DFT results

Li-Ba-Pt compound Li2BaPt (space group Pmmn, no. 59) by r2SCAN meta-GGA => rms group velocity of electrons at the Fermi energy 4.14 10⁵ m/s, plasma frequency ω_p along a 2.04 eV, ω_p (E ∥ b) 2.32 eV, c-axis plasma frequency 2.41 eV
Zr-Mo-Al compound ZrMoAl (space group Amm2, no. 38) by r2SCAN meta-GGA => rms group velocity of electrons at the Fermi energy 2.04 10⁵ m/s, plasma frequency ω_p along a 2.20 eV, ω_p (E ∥ b) 2.35 eV, c-axis plasma frequency 2.34 eV
LiSrGe2 (lithium strontium germanide) (space group Pnma, no. 62) by r2SCAN meta-GGA => rms group velocity of electrons at the Fermi energy 5.73 10⁵ m/s, plasma frequency ω_p along a 3.43 eV, ω_p (E ∥ b) 4.01 eV, c-axis plasma frequency 1.38 eV
Lu2Pd3Ga (space group P-3m1) by r2SCAN meta-GGA => rms group velocity of electrons at the Fermi energy 5.99 10⁵ m/s, plasma frequency ω_p along a 4.91 eV, ω_p (E ∥ b) 4.91 eV, c-axis plasma frequency 5.53 eV